cyclo[C(CHCH3)CHCHCHCH]* → cyclo[C(CHCH2)CHCHCHCH]* + H* on Ru(10-11); r²SCAN+rVV10//rev-vdW-DF2 (remark: the same calculation in rev-vdW-DF2 missed its lab check); ETS − EIS, with the adsorbed reactant as initial state 0.31 eV; transition-state level on the energy profile, with the gas-phase reactant as zero -4.17 eV